Computed values

| Compound | Space group | Case | Method | Remark | Result |
|---|---|---|---|---|---|
| Ta2O5 | C2/m, no. 12 | sheared by +3% between the [001] and [010] axes | PET-OMat-S (machine-learned potential) | - | E_strained − E_unstrained 1.180 meV per atom; τ 0.711 GPa |
| TaCu2Al | P4/mmm, no. 123 | - | r2SCAN | - | ρ_calc 10.12 g cm⁻³; average nearest-neighbor distance 2.575 Å; lattice parameter a 2.867 Å; lattice parameter c 6.691 Å; average Ta-site bond length (12 nearest neighbors) 2.786 Å |
| FeRuGa | P1, no. 1 | - | HSE06 | doubtful: it includes the strain energy of another functional's geometry | formation energy -0.10 eV/atom |
| NaLi2Ba3SbBi2 | Ima2, no. 46 | - | PBEsol | - | volume 33.1 Å3/atom |